Simulation summary

formula & system & functional & remark & result \\
\hline
amorphous indium zinc oxide with an atomic In:Zn ratio of 1:5 & Zn atom (bonded to 4 O; 2.91 Å from the defect) at interstitial H (charge -1; as H on metal; nearest metals In at 1.8 Å, Zn at 2.7 Å, In at 2.8 Å, Zn at 2.9 Å and Zn at 2.9 Å) & DFT (r2SCAN) & not checked against measurements; a learned potential made the glass; usually not the lowest form at this charge; includes a lasting rearrangement of the glass; without the cell's charged background, about 0.2 eV higher per unit of positive charge; with the core hole its sign may differ & initial-state Zn 1s core-level binding energy shift relative to the Zn average in the defect-free film -0.09 eV; Zn 1s binding energy shift without final-state effects, relative to the same atom in the absence of the defect -0.06 eV \\
zircon-type HfSiO$_4$ & pair made of hydrogen in an interstitial position and a boron-for-silicon substitution, charge -1, spin 1/2, about C1 symmetry, nucleus: O with 1 B at 1.44 Å and 2 Hf at 2.12 to 2.26 Å, 1.44 Å from the atom with the most spin & r²SCAN on HSE06 geometries & this charge is never the stable one & C$_Q$(¹⁷O) -4.04 MHz; local spin population from Voronoi analysis 0.042 electrons \\